DFT results

DFT-HSE06 gives a Ge dangling bond (backed by two Si and one Ge) with added H near the interface of SiO2 on relaxed Si0.5Ge0.5(001) (0.9 Å from interface 1 on the Si0.5Ge0.5 side) (remark: one site in one model; a lower structure may be missing; this method missed its lab check) a passivation reaction energy (negative if exothermic) exchanging atoms with H2 molecules (Fermi level at mid-gap of Si0.5Ge0.5) of -0.84 eV.
DFT-r2SCAN gives La-vacancy-assisted migration of La-site Y in A-La2O3 (path: the lowest for long-range travel within one plane, charge -3) (remark: a rival form or path lies close; an unconfirmed saddle; it may have changed its form; not checked against measurements) a migration barrier at -2% biaxial strain in the (001) plane of 1.489 eV.
PBEsol + Boltzmann transport with a constant mean free path predicts that SrCu2As2 (space group I4/mmm) (cell and coordinates from the r²SCAN meta-GGA) (remark: the same calculation in r2SCAN missed its lab check) has an ordinary weak-field Hall coefficient at 295 K (negative if electron-like) (field along a) of 2.23 ×10⁻¹⁰ m³/C, an ordinary weak-field Hall coefficient at 295 K (negative if electron-like) (field along c) of 1.49 ×10⁻¹⁰ m³/C and an ordinary weak-field Hall coefficient at 295 K (negative if electron-like) (averaged over directions) of 1.98 ×10⁻¹⁰ m³/C.
rev-vdW-DF2 predicts that an Ab Bc-stacked BN bilayer at 0° twist (-1% in-plane biaxial strain, sites labeled bottom to top, uppercase for anions and lowercase for cations) (remark: not checked against measurements; sensitive to the choice of valence shells) has an interlayer spacing between the facing atomic planes of 3.282 Å.
r2SCAN+rVV10 predicts that one triplet O2 molecule in a-SiC:H with 42 at.% H (modeled as Si40C44H60) (at rest in the lowest-energy site of one cell, centered 2.07 Å from the nearest atom of the pristine glass, shortest contact O–H 1.97 Å) (remark: the glass is a bond-switching model; the search can miss sites where the gas takes an electron or reacts) has a harmonic wavenumber of the guest with the glass held still (highest mode) of 1550 cm-1, a harmonic wavenumber of the guest with the glass held still (2nd highest mode) of 230 cm-1, a harmonic wavenumber of the guest with the glass held still (3rd highest mode) of 160 cm-1, a harmonic wavenumber of the guest with the glass held still (4th highest mode) of 140 cm-1, a harmonic wavenumber of the guest with the glass held still (5th highest mode) of 80 cm-1 and a harmonic wavenumber of the guest with the glass held still (6th highest mode) of 80 cm-1.
DFT (LDA) gives rock-salt MgO with 1 Be for Mg in 16 formula units ((111) film at 0% biaxial strain, space group R3m) (remark: not checked against measurements) a strain energy relative to the stress-free cell of 0.0 meV per formula unit and a mean in-plane stress (positive if tensile) of 0.0 GPa.
transition-state theory on rev-vdW-DF2//r2SCAN+rVV10 gives the reaction Ru(EtCp)2 → C14H17Ru* + H* (by C-H scission, on the surface's metal atoms; Ru(EtCp)2 = bis(ethylcyclopentadienyl)ruthenium) at a full inhibitor layer of butanethiol (bound by BuSH → C4H9S* + ½ H2; 5.6 per nm²), less one molecule per cell, on bare TiN(100) surface (A = 1.78 nm², P = 10 Pa) (remark: not checked against measurements; from a constrained structure, not a true saddle; the inhibitors move aside, over an unknown barrier; the reference layer relaxed to a lower form; with estimated vibrations) a Arrhenius activation energy of the reaction from the adsorbed state (250 °C) of 2.91 eV, a log10 of the rate constant of the reaction from the adsorbed state in s⁻¹ (250 °C) of -14.6 and a log10 of the reaction probability per collision (250 °C) of -28.5.
DFT-r2SCAN predicts that Pca2_1 Hf0.5Zr0.5O2:Sc with 6.25% Sc on the cation sublattice and 1.56% compensating plus 1.56% uncompensated V_O on the O sublattice (unstressed, a single quasi-random Hf15Zr15Sc2O62 supercell, uniform P reversal in which polar and spacer layers trade places) (remark: not checked against measurements) has an energy of the reversed state relative to the start, with the dopants left in place of 17.9 meV per formula unit and a spontaneous polarization (half the charge switched along c) of 46.4 μC/cm².
DFT-PBEsol gives V_O defect in a stack of a-HfO2 sandwiched between W(110) electrodes (1.2 Å from the terminating plane of the electrode at interface 1, local bonding 1 Hf + 3 W, density per area 8.8×10¹³ cm⁻²) (remark: one site in one model) a number of Bader electrons that the electrode gains from the defect of 0.96.
a collision-limit estimate on ωB97M(2)//PBE0-D3(BJ) predicts that the gas-phase reaction [AlCl2(OMe)]2 → 2 AlCl2(OMe) (remark: not checked against measurements) has a log10 of an upper bound on the high-pressure rate constant in s⁻¹ (200 °C) of -11.0, a log10 of an upper bound on the high-pressure rate constant in s⁻¹ (300 °C) of -5.5 and a log10 of an upper bound on the high-pressure rate constant in s⁻¹ (400 °C) of -1.6.
r2SCAN + a wind-force scattering model predicts that the jump of one host Al atom into a neighboring Al vacancy in RhAl (space group Pm-3m) (2.98 Å jump with fractional vector 1, 0, 0) (remark: this method missed its lab check; the calculated sign isn't robust; its sign is often wrong in transition metals) has an electron-wind coefficient K, the wind's effective charge times the resistivity (negative if pushed along the electron flow) (current along the jump) of -5 μΩ cm.
ωB97M-V/SMD//B3LYP-D4 gives the rupture of the Si–O bond of Si(SiH3)3-OH, a molecular model of silicon, by HF in aqueous medium (3 added explicit waters, c(etchant) = 1 mol/L, along the associative path) (remark: this method missed its lab check; the change with temperature is unreliable) a Gibbs energy barrier at 80 °C (largest rise from the reactants or any minimum reached first) of 79.9 kJ/mol and a log10 of the Eyring rate per bond in s⁻¹ (80 °C, 1 mol/L of etchant) of 1.0.
rev-vdW-DF2//r2SCAN+rVV10 gives the reaction Al* + 3 F* + CH4(g) → Al vacancy + AlF2(CH3)(g) + HF(g) at a top Al atom (originally bonded to 5 F) on α-phase AlF3(11-20) (1.39 nm² supercell) (remark: r2SCAN+rVV10 missed its lab check on which materials etch) an overall reaction energy per atom removed of 5.19 eV.
DFT-HSE06 gives a vacancy of Ge next to a vacancy of Si in zinc-blende SiGe (space group F-43m) (an ordered alloy, charge -3, spin 1/2, about C1 symmetry, nucleus: Ge with 3 Si at 2.42 to 2.44 Å, with the most spin) (remark: sensitive to the k-mesh) a net spin on the atom (in its Voronoi cell) of 0.285 electrons, a net s spin on the atom (in its PAW sphere) of 0.060 electrons, a net p spin on the atom (in its PAW sphere) of 0.120 electrons and a net d spin on the atom (in its PAW sphere) of -0.001 electrons.
DFT-r2SCAN gives a self-supporting film (orientation (100), thickness 0.5 nm) of Ta (space group Im-3m) (3 monolayers) (remark: this method missed its lab check on elements' work functions) a work function of 3.71 eV.
HSE06-D3(BJ)//r2SCAN+rVV10 gives the reaction N-H* + Hf(OtBu)4 → N-Hf(OtBu)3* + tBuOH (Hf(OtBu)4 = tetrakis(tert-butoxo)hafnium) on a-Si3N4 slab terminated by NH2 (4.3 nm⁻²) and NH (4.3 nm⁻²) (surface cell area 2.33 nm²) (remark: not checked against measurements; its edge-sharing tetrahedra may be unusually reactive; one patch of a glass that a learned potential made; the slab has a lower form) a reaction energy (from the separated reactants to the adsorbed products) of -1.39 eV, a reaction energy (from the separated reactants to the separated products) of -0.77 eV and a desorption energy of the gaseous product of 0.62 eV.
RPBE gives Cl at the coincidence interface of Cu(111) with C-terminated 3C-SiC(-1-1-1) (one solute atom per 0.72 nm², matched at 13:9 surface cells, rotated by 13.9°, SiC strained by -1.4% and -1.4%) (remark: not checked against measurements; an idealized interface, with no sites tried inside the SiC) a segregation energy from a substitutional site in bulk Cu (negative if bound) (most stable site) of -0.72 eV.
DFT (LDA) predicts that wurtzite-structure AlN with 16.7% of its cation sites occupied by Sc (cell relaxed to zero stress, single Al40Sc8N48 SQS, all units switched together via the layered hexagonal phase) (remark: the same calculation in r2SCAN+rVV10 missed its lab check; real films switch at far lower fields) has an intrinsic coercive field from the path's steepest slope (forward) of 17.1 MV/cm and an intrinsic coercive field from the path's steepest slope (backward) of 17.2 MV/cm.
r2SCAN+rVV10 gives hexafluorobutadiene adsorbed on bare RuAl(110) (coverage 1.00 per nm², intact) (remark: at best metastable, as a reacted form is lower in r2SCAN+rVV10) a deformation energy of the surface of 0.34 eV, a deformation energy of the adsorbate of 2.61 eV, an interaction energy of the deformed adsorbate and surface of -5.70 eV and a nonlocal dispersion term of the adsorption energy of -0.59 eV.
PBE0-D3(BJ) predicts that the gas-phase reaction HfEt(OMe)3 → HfH(OMe)3 + C2H4 (remark: not checked against measurements) has a reaction enthalpy at 298 K of 129.7 kJ/mol and a reaction entropy at 298 K and 1 bar of 141 J/(mol K).
r2SCAN+rVV10 gives the reaction Ru(tmm)(CO)3 → Ru(tmm)(CO)2* + CO (Ru(tmm)(CO)3 = tricarbonyl(trimethylenemethane)ruthenium) at a full inhibitor layer of trimethoxy(propyl)silane (bound by Si(nPr)(OMe)3 + H* → SiC5H13O2* + CH4O; 2.3 per nm²), less one molecule per cell, on hydroxylated m-ZrO2(-111) slab carrying 4.5 bridging OH per nm² (surface cell area 1.33 nm²) a reacting Ru-O distance at the transition state of 2.81 Å and a reacting Ru-C distance at the transition state of 3.04 Å.
r2SCAN-D4//ωB97X-D3(BJ) gives O⁺ fragment ion production via e⁻ + MnO2Cl → MnOCl + O⁺ + 2e⁻ in the gas phase (remark: not checked against measurements; a ground state's spin is unsure) a thermochemical threshold energy at 0 K of 18.38 eV.
DD-RSH-CAM gives interstitial W in cubic Y2O3 (space group Ia-3) (remark: a lower state may be missing; spin-orbit coupling matters here, and is left out; less sure for a partly filled d or f shell; a charge may not be stable; the host's gap may be too wide; this method missed its lab check) a transition level above valence band (+5/+4) of 2.50 eV, a transition level below conduction band (+5/+4) of 4.58 eV, a transition level above valence band (+3/+2) of 4.45 eV, a transition level below conduction band (+3/+2) of 2.63 eV, a transition level above valence band (+2/+1) of 4.67 eV and a transition level below conduction band (+2/+1) of 2.41 eV.
DFT-r2SCAN predicts that a Zn atom (bonded to 4 O; 3.66 Å from the defect) at an O vacancy (charge 0; the missing O was bonded to 1 Ga and 2 Zn; nearest metals Zn at 1.5 Å, Ga at 1.6 Å, Zn at 1.8 Å, Zn at 3.4 Å and In at 3.6 Å) in non-crystalline In–Ga–Zn oxide with [In]:[Ga]:[Zn] = 1:1:4 (remark: such values missed their lab check; a learned potential made the glass) has a quadrupole coupling C_Q of ⁶⁷Zn of -12.2 MHz and a field-gradient asymmetry η of 0.17.
HSE06 on r2SCAN geometries gives an O atom (bonded to 1 In, 1 Ga and 2 Zn; 2.76 Å from the defect) at an O vacancy (charge 0; the missing O was bonded to 2 In and 2 Ga; nearest metals In at 1.6 Å, Ga at 2.0 Å, Ga at 2.4 Å, In at 2.6 Å and Zn at 2.9 Å) in amorphous InGaZnO4 (a-InGaZnO4) (remark: such values missed their lab check; a learned potential made the glass) a quadrupole coupling C_Q of ¹⁷O of -1.72 MHz.
LAK gives BaPtGe3 (space group I4mm) (cell and coordinates from the r²SCAN meta-GGA) a mean Fermi velocity of 8.17 ×10⁵ m/s.
DFT-r2SCAN gives an O atom (bonded to 3 Ga; 2.22 Å from the defect) at an O vacancy (charge 0; the missing O was bonded to 3 Ga; nearest metals Ga at 1.4 Å, Ga at 1.6 Å, Ga at 2.3 Å, Zn at 3.2 Å and Ga at 3.3 Å) in amorphous ternary oxide containing gallium and zinc in a mole ratio of 2 to 1 (remark: not checked against measurements; a learned potential made the glass; with the core hole its sign may differ) an initial-state O 1s binding-energy shift (relative to its element's mean in the defect-free film) of 0.25 eV and an initial-state O 1s binding-energy shift (relative to the same atom without the defect) of 0.37 eV.
r2SCAN+rVV10 predicts that a neutral In atom on Ga's site in bare (111)B face of GaAs reconstructed with 2×2 periodicity (1.66 nm² supercell) (remark: this method missed its lab check) has a segregation energy from the sixth atomic layer to the second atomic layer (negative if favourable) of -0.19 eV and a segregation energy from the sixth atomic layer to the fourth atomic layer (negative if favourable) of -0.07 eV.
HSE06 ΔSCF on r2SCAN+rVV10 geometries gives a C atom (in C2H2; bonded to H and C, and to Al of the surface) of reacted C2H2 (turned into C2H3O (with OH from the slab, on Al)) on amorphous Al2O3 with 7.2 OH per nm² (coverage 0.90 per nm²) (remark: one small patch, and a learned potential made the glass; the surface is metastable, as it has a lower form; other products may be lower) a core-level C 1s binding energy (from the vacuum level of the adsorbate-free surface, calibrated to one measured line) of 288.18 eV.
optB88-vdW//rev-vdW-DF2 predicts that adsorbed SiH2SiH2 on Si-terminated CoSi2(111) (remark: the same calculation in rev-vdW-DF2 missed its lab check; a bond is so stretched that an adsorbate may be little more than its pieces; some starts fell apart, so it may be short-lived) has a formation energy (against SiH4(g) and H2(g)) of -1.28 eV.
HISS predicts that a near-interface Al dangling bond back-bonded to three N for Si3N4 on polar Al0.25Ga0.75N faces (cation-polar (0001) Al0.25Ga0.75N/Si3N4 interface #1, site 0.7 Å into Al0.25Ga0.75N) (remark: one site in one model; the same calculation in HSE06 failed its lab check on Si and SiC) has an effective correlation energy U (charge 0) of 0.99 eV.
r2SCAN+rVV10 predicts that Na and Y co-doped wurtzite ZnO (8.33% and 8.33% of cation sites, respectively) (zero stress, one Zn40Na4Y4O48 special quasirandom structure (SQS), single-domain) (remark: not checked against measurements) has an elastic constant C11 of 173 GPa, an elastic constant C12 of 113 GPa, an elastic constant C13 of 103 GPa, an elastic constant C33 of 158 GPa and an elastic constant C44 of 32 GPa.